crystal	space group	case	theory	remark	result	experiment
LaBr2Cl	Pm	Ca substituting for La (next to 7 Br and 2 Cl), 25% Ca	optB86b-vdW	-	net spin moment of the cell 1 μB; largest spin moment on one atom 0.236 μB	-
SiC	P63/mmc	(10-10) surface, 4.9 Å film	PBEsol	-	work function 5.78 eV	SiC (phase not stated): work function 4.4 eV
SnGeO4	Pmn21	neutral Ge vacancy, 24-atom cell	PBEsol	-	net spin moment of the cell 3.999 μB; largest spin moment on one atom 0.440 μB	-
Be4HfTi3Si4	P2/m	-	PBEsol	-	lattice constant a 6.356 Å; lattice constant b 3.666 Å; lattice constant c 6.588 Å	-
Ga<sub>2</sub>TeSe	-	V<sub>Se</sub> (q = 0) in a sheet, 36-atom cell	PBE	doubtful	electron affinity 4.37 eV	-
2H-aluminum phosphide	-	(11-20)-oriented surface, 17.4 Å film	PBEsol	-	mean distance to the nearest neighbour 2.346 Å; distance between the film's outermost nuclei 15.78 Å; shortest distance between two atoms 2.299 Å	-
LuN	Fm-3m	(001) surface, 7.0 Å film	TPSS	-	ionization energy 3.16 eV	-
orthorhombic Ti<sub>3</sub>Co<sub>2</sub>PdGe<sub>3</sub>	Amm2	-	PBE	-	density of states within about 0.4 eV of the Fermi level 0.780 states/eV per atom; spin polarisation near the Fermi level -0.95 %; largest spin moment on one atom 0.403 μB	-
rhombohedral Hg<sub>6</sub>ZnSeTe<sub>6</sub>	R3m	-	MACE-MPA-0 (machine-learned potential)	-	elastic constant C44 12.65 GPa	-
alumina (Al<sub>2</sub>O<sub>3</sub>)	-	(0001)-oriented film, about 9 Å thick	AM05	-	electron affinity 1.63 eV	-
monoclinic Cd<sub>3</sub>HgZnSe<sub>5</sub>	Cm	V<sub>Zn</sub> (q = 0), 40-atom cell, from the pure elements	PBEsol	doubtful: it relaxed to a cell whose proportions differ from the given one's by over 8%	defect formation energy 3.04 eV	-
rhombohedral PdAu	R-3m	-	PBE	-	lattice constant a 2.872 Å; lattice constant c 13.94 Å; density 15.18 g/cm³; mean distance to the nearest neighbour 2.854 Å; shortest distance between two atoms 2.854 Å	-